Formula & Case & Theory & Remark & Free energy of reaction (each gas at 1 bar, 25 °C) [eV] & Free energy of reaction (each gas at 1 bar, 400 °C) [eV] & Free energy of reaction (each gas at 1 bar, 900 °C) [eV] \\
\hline
GeSe in the amorphous state & reaction Ge-Ge + NH3 → Ge-NH2 + H-Ge of one molecule with one Ge-Ge bond, reaction at one typical bond 2.47 Å long, with 2 Se and 2 Ge around the attacked germanium and 2 Se and 2 Ge around the outgoing one, whose remaining bonds lie 91°, 102° and 151° from the reacting bond & r2SCAN+rVV10 & this method missed its lab check on reaction energies; a learned potential made the glass & 2.14 & 2.71 & 3.40 \\
LaAlO3 in the amorphous state & reaction Al-O + NH3 → Al-NH2 + H-O of one molecule with one Al-O bond, attack on Al in one AlO4 unit, breaking a representative 1.81 Å bond to O with 2 Al and 2 La neighbors at 94°, 97° and 158° to that bond & r2SCAN+rVV10 & this method missed its lab check on reaction energies; a learned potential made the glass; other bonds change too; the search is unsure in glasses with a metal; the attacked bond doesn't fully break; the search may have missed a lower form & 2.58 & 3.24 & 4.07 \\